Calculated properties

An O atom (bonded to 4 Zn; 3.38 Å from the defect) at an O vacancy holding one H (charge -1; as H on metal; the missing O was bonded to 4 Zn; nearest metals Zn at 1.8 Å, Zn at 1.8 Å, Zn at 2.0 Å, Zn at 2.2 Å and Ga at 3.1 Å) in amorphous Ga-Zn oxide (Ga:Zn = 1:2) was studied in r²SCAN (remark: such values missed their lab check; a learned potential made the glass; it may ionize in a larger cell; metals trap two of the electrons, and in HSE06 such forms are almost never as stable as charge +1), where its ¹⁷O quadrupolar coupling constant C_Q equals -3.32 MHz and its electric field gradient asymmetry parameter equals 0.51. An O atom (bonded to 2 In and 1 Ga; 2.98 Å from the defect) at an O vacancy holding two H (charge 0; as two H on metals; the missing O was bonded to 4 In; nearest metals In at 2.2 Å, In at 2.2 Å, In at 2.3 Å, In at 2.4 Å and Ga at 3.7 Å) in amorphous In-Ga oxide (In:Ga = 2:1) was studied in LAK on r2SCAN geometries (remark: such values missed their lab check; a learned potential made the glass; the sign means little, as η is near 1), where its ¹⁷O quadrupolar coupling constant C_Q equals 4.01 MHz. Within r2SCAN with semicore states, an O atom (bonded to 2 In and 1 Ga at 1.81 to 2.13 Å) in amorphous InGaZnO_x (In/Ga/Zn molar ratio 3/2/1) (pristine structure from quench run 3) (remark: such values missed their lab check; a learned potential made the glass) is found to have a ¹⁷O quadrupolar coupling constant C_Q of 4.92 MHz. An O atom (bonded to 3 Ga; 3.28 Å from the defect) at an O vacancy (charge +2; the missing O was bonded to 3 In and 1 Ga; nearest metals In at 2.4 Å, In at 2.5 Å, In at 2.5 Å, Ga at 2.5 Å and Ga at 3.2 Å) in amorphous InGaZnO_x (In/Ga/Zn molar ratio 1/4/1) was studied in LAK on r2SCAN geometries (remark: such values missed their lab check; a learned potential made the glass; includes a lasting rearrangement of the glass), where its ¹⁷O quadrupolar coupling constant C_Q equals 3.14 MHz.